DFT results

When the Sn_Ga–V_Ga complex in wurtzite gallium nitride in P63mc (net spin 3 μB at charge +1 and 2 μB at charge 0) is calculated with DD-r²SCAN (remark: the spin is unsure; from an extrapolated curve; such barriers missed their lab check, and real ones can be far lower), the E_b,n (classical, CC diagram, q = +1 before capture) is 1.64 eV and the classical hole trapping barrier from configuration-coordinate potential energy curves, defect charge 0 before capture is 0.14 eV.
We ran DD-r²SCAN on N on O's site in wurtzite ZnO in P63mc (net spin 1 μB at charge 0 and 0 μB at charge -1) (remark: this level is far from its measurements; from an extrapolated curve; such barriers missed their lab check, and real ones can be far lower) and found that its classical hole trapping barrier from configuration-coordinate potential energy curves, defect charge -1 before capture is 0.68 eV.
We ran HISS on Pt_Si in zinc-blende SiGe (an ordered alloy, net spin 1 μB at charge -1 and 0 μB at charge -2) (remark: the same atoms are lower as another defect; the spin is unsure; such barriers missed their lab check, and real ones can be far lower) and found that its E_b,n (classical, CC diagram, q = -1 before capture) is 0.01 eV, its Marcus-theory energy barrier to electron capture, initial charge -1 is 0.01 eV and its E_b (Marcus), hole capture, q = -2 is 2.07 eV.
When Ca_Hf in monoclinic hafnium oxide in P21/c (net spin 0 μB at charge 0 and 1 μB at charge -1, in a metastable form at charge -1) is calculated with r2SCAN (remark: one charge is never the lowest (negative U); the carrier changes its orbital on the way; one vibration describes it poorly; from an extrapolated curve; such barriers missed their lab check, and real ones can be far lower), the E_b,n (classical, CC diagram, q = 0 before capture) is 0.00 eV and the Marcus-theory energy barrier to electron capture, initial charge 0 is 0.00 eV.
We ran HISS on the V_Si–O_i complex in diamond cubic silicon in Fd-3m (net spin 1 μB at charge +1 and 0 μB at charge 0) (remark: a lower electronic state was found; one vibration describes it poorly; such barriers missed their lab check, and real ones can be far lower) and found that its classical hole trapping barrier from configuration-coordinate potential energy curves, defect charge 0 before capture is 0.05 eV.
We ran DD-r²SCAN on the C_Ge–V_Ge complex in α-germanium (net spin 1 μB at charge -1 and 2 μB at charge -2) (remark: the spin is unsure; depends on the cell's size; from an extrapolated curve; such barriers missed their lab check, and real ones can be far lower) and found that its E_b,n (classical, CC diagram, q = -1 before capture) is 0.19 eV.
When Ag on Si's site in 4H-SiC in P63mc (on the hexagonal site of Si, net spin 3 μB at charge 0 and 2 μB at charge -1) is calculated with DD-r²SCAN (remark: the spin is unsure; from an extrapolated curve; such barriers missed their lab check, and real ones can be far lower), the E_b,n (classical, CC diagram, q = 0 before capture) is 2.12 eV.
We ran HISS on interstitial N in alpha-quartz SiO2 in P3221 (net spin 1 μB at charge -2 and 0 μB at charge -3, in a metastable form at charge -3) (remark: one charge is never the lowest (negative U); an unsure charge correction; one vibration describes it poorly; such barriers missed their lab check, and real ones can be far lower) and found that its E_b,n (classical, CC diagram, q = -2 before capture) is 0.20 eV and its Marcus-theory energy barrier to electron capture, initial charge -2 is 0.08 eV.
When P_N in β-silicon nitride in P63/m (on the N site with 3 Si neighbours at a mean 1.74 Å, net spin 0 μB at charge 0 and 1 μB at charge -1) is calculated with DD-r²SCAN (remark: one charge is never the lowest (negative U); the carrier changes its orbital on the way; from an extrapolated curve; such barriers missed their lab check, and real ones can be far lower), the E_b,n (classical, CC diagram, q = 0 before capture) is 0.03 eV.
We ran HISS on Sb_C in cubic carbon in Fd-3m (net spin 0 μB at charge +1 and 1 μB at charge 0) (remark: from an extrapolated curve; such barriers missed their lab check, and real ones can be far lower) and found that its E_b,n (classical, CC diagram, q = +1 before capture) is 0.01 eV.
When C_i in beta-gallium oxide (net spin 0 μB at charge +4 and 1 μB at charge +3) is calculated with HISS (remark: one charge is never the lowest (negative U); the host also self-traps holes; such barriers missed their lab check, and real ones can be far lower), the classical hole trapping barrier from configuration-coordinate potential energy curves, defect charge +3 before capture is 0.11 eV.
We ran r2SCAN on the Al_Ga–V_O complex in monoclinic IGZO in P2/m (with its cations ordered, on the O site with 2 Ga + 2 Zn neighbours at a mean 1.99 Å, net spin 1 μB at charge +1 and 0 μB at charge 0, in a metastable form at charge +1) (remark: one charge is never the lowest (negative U); the pair isn't bound at some charges; from an extrapolated curve; such barriers missed their lab check, and real ones can be far lower) and found that its classical hole trapping barrier from configuration-coordinate potential energy curves, defect charge 0 before capture is 0.00 eV.
When N_Al in 2H-aluminum nitride (net spin 0 μB at charge +2 and 1 μB at charge +1) is calculated with HISS (remark: a lower electronic state was found; the carrier changes its orbital on the way; such barriers missed their lab check, and real ones can be far lower), the classical hole trapping barrier from configuration-coordinate potential energy curves, defect charge +1 before capture is 0.07 eV.
We ran HSE06 on Ti_Ge in tetragonal germanium dioxide (net spin 0 μB at charge 0 and 1 μB at charge -1) (remark: such barriers missed their lab check, and real ones can be far lower) and found that its E_b,n (classical, CC diagram, q = 0 before capture) is 0.12 eV, its Marcus-theory energy barrier to electron capture, initial charge 0 is 0.12 eV, its classical hole trapping barrier from configuration-coordinate potential energy curves, defect charge -1 before capture is 2.18 eV and its E_b (Marcus), hole capture, q = -1 is 2.18 eV.
When V_Al in α-alumina (net spin 3 μB at charge 0 and 2 μB at charge -1) is calculated with HSE06 (remark: the spin is unsure; the carrier changes its orbital on the way; from an extrapolated curve; such barriers missed their lab check, and real ones can be far lower), the classical hole trapping barrier from configuration-coordinate potential energy curves, defect charge -1 before capture is 0.03 eV.